First-principles data

With WC, we obtain for V(Ba)[0] (next to 7 Zn) in orthorhombic Ba4AgZn3 [Pmm2] (32-atom cell, from the pure elements) (remark: doubtful: it includes the strain energy of another functional's geometry) a defect formation energy of 2.65 eV. With PET-OMat-S (machine-learned potential), we obtain for tetragonal LaYAg2 [P4/mmm] (remark: without LO-TO splitting) a top optical phonon of 129 cm-1. With BLYP, we obtain for Co(Ru) (next to 7 Ru and 6 Si) in orthorhombic Ru5Si3 [Pbam] (1 in 20) a density of states within about 0.4 eV of the Fermi level of 0.759 states/eV per atom. Calculations on the tetragonal Pt3Ag5 (1 1 0) surface [P4/mmm] (7.9 Å film) with PBEsol yield a surface energy of 1.50 J/m2. With r2SCAN, we obtain for MgAg2SnTe3Se [Cm] an energy of formation of -0.43 eV/atom. With PBEsol, we obtain for the (100) surface of CaGeO3 perovskite [Pnma] (8.0 Å film) an ionization energy of 6.38 eV. With r2SCAN, we obtain for CsLiMnTe2 [I-4m2] (remark: not the ground state) a lattice constant a of 4.600 Å and a lattice constant c of 15.65 Å. With r2SCAN+SOC, we obtain for hexagonal ScPd2Ga [P63/mmc] (remark: doubtful: it includes the strain energy of another functional's geometry) an energy of formation of -0.88 eV/atom. Calculations on Sn(Si) (5-fold site) in orthorhombic Ba2Al4Si3Ge [C222] (1 in 9) with HSEsol yield a density of states within about 0.4 eV of the Fermi level of 0.266 states/eV per atom. With optB88-vdW, we obtain for Zr7TaC4N4 [Pm] (remark: doubtful: it includes the strain energy of another functional's geometry) an energy of formation of -1.37 eV/atom. Calculations on In(Ge) in tetragonal Ni7GeSb2P2 [I4/mmm] (1 in 4) with r2SCAN+SOC yield a density of states within about 0.4 eV of the Fermi level of 0.401 states/eV per atom. Calculations on a neutral Co-on-Ti antisite in Ti6Co7Al16 [Fm-3m] (29-atom cell) with N12 yield a density of states within about 0.4 eV of the Fermi level of 0.588 states/eV per atom.